Calculated properties

Formula, Symmetry, Method, Result
CaYPt2Ga4, Amm2, DFT-r2SCAN, NN Pt–Ga separation 2.61 angstrom; dNN(Ga–Ga) 2.62 angstrom; NN Ca–Pt separation 2.92 angstrom; NN Y–Pt separation 2.93 angstrom
MgPt2AuO6, Cmmm, DFT-r2SCAN, C44 17.1 GPa; C55 60.5 GPa; C66 87.5 GPa
Ti2MoRh, P4/mmm, DFT-r2SCAN, average QTAIM atomic volume of Ti 9.9 Å3; average QTAIM atomic volume of Mo 19.6 Å3; average QTAIM atomic volume of Rh 20.9 Å3
Yb3Ni, Pnma, DFT-r2SCAN, ρλ along the worst axis 49.2 ×10⁻¹⁶ Ω m²
Y2IrPdIn4, Amm2, DFT-r2SCAN, average Bader charge of Y 1.69 e; average Bader charge of Ir -1.75 e; average Bader charge of Pd -1.30 e; average Bader charge of In -0.08 e
caesium hexafluorouranate(V), R-3, r2SCAN+U, average QTAIM atomic volume of Cs 35.5 Å3; average QTAIM atomic volume of U 15.4 Å3; average QTAIM atomic volume of F 17.2 Å3
RbSrVSe4, P21/m, r2SCAN+rVV10, Sr NQCC (absolute value) 27.6 MHz; highest-frequency Sr NQR line 4.41 MHz; principal EFG component Vzz at the V site -1.39 ×10²¹ V/m²; quadrupole asymmetry parameter for vanadium 0.53; V NQCC (absolute value) 1.75 MHz; highest-frequency V NQR line 0.363 MHz
MnPd4Pt, Cmmm, DFT-r2SCAN, density of electronic states at εF 0.64 per eV per atom